Calculated properties

clean (111) surface of copper, Cl atom (in Cl3MoO; bonded to Mo, and to Cu of the surface; one of 2 alike) of the adsorbed product of the step MoOCl4 → MoOCl3* + Cl*, coverage = 1.14/nm2
functional: RPBE ΔSCF on r²SCAN+rVV10 geometries
remark: its lab check passed, but had no case like this; may be in another magnetic state; the product may have lower forms
BE(Cl 2p3/2) relative to the Fermi edge with single-line experimental calibration: 198.33 eV